Simulation summary

At the PET-OMAD-S (machine-learned potential) level, ClNiPZn in I-4m2 (pressurized to 1.5 GPa) shows a volume of 15.9 Å³/atom.
At the rigid-ion Morse (force field) level, O6SnSr2Zr in P4/mcc shows a volume of 13.8 Å³/atom.
At the HSE06@PBE level, wurtzite AlAs in P63mc shows a calculated band gap of 2.36 eV. In the lab, AlAs (F-43m) shows a band gap of 2.2 eV (0 K).
At the WC level, Co2FeTe4 in C2/m (pressurized to 10 GPa) shows a density of states within about 0.2 eV of the Fermi level of 0.671 states/eV per atom, a spin polarisation near the Fermi level of 0.29 % and a largest spin moment on one atom of 0.455 μB.
At the PBE level, ordered Hg0.8Zn0.2Se0.2Te0.8 in I-4 shows a calculated band gap of 0.00 eV.
According to WC, ordered HgS0.5Te0.5 in P3m1 has a volume of 30.0 Å³/atom.
At the EAM (force field) level, Co3Fe in Pm-3m shows a bulk modulus of 161 GPa.
According to PET-MAD-S 1.6 (machine-learned potential), nickeline (nickel arsenide) has a lowest optical phonon at the zone centre (negative if imaginary) of 113.6 cm⁻¹.